Simulation summary

At the PET-OMat-S (machine-learned potential) level, Cd2Zn2SeTe3 (space group Pmm2) shows a K_0 of 40 GPa.
At the PET-OMat-S (machine-learned potential) level, SnGe3Se2S2 (space group Pm) (1 + 1 superlattice) shows a K_0 of 34 GPa.
At the PET-MAD-S 1.6 (machine-learned potential) level, In2GaAlSb2As2 (space group P-4m2, No. 115) (superlattice period 4 + 4) shows a K_0 of 53 GPa.
At the SevenNet-l3i5+D3(BJ) (machine-learned potential) level, In2AlGaO6 (space group P-3m1) (2 + 2 superlattice) shows a K_0 of 178 GPa.
According to PET-OMAD-S (machine-learned potential), CsKPtC2 (space group P2/c, No. 13) (superlattice period 2 + 2) has a K_0 of 40 GPa.
At the MACE-MPA-0 (machine-learned potential) level, HgAlGaS4 (space group P2, No. 3) (superlattice period 2 + 2) shows a K_0 of 40 GPa.
At the PET-OMat-S (machine-learned potential) level, In2AlAs2Sb (space group Imm2, No. 44) shows a K_0 of 49 GPa.
At the DFT (PBE) level, Ba2Ag2BiAs (space group P-6m2, No. 187) (superlattice period 1 + 1) shows a K_0 of 38 GPa.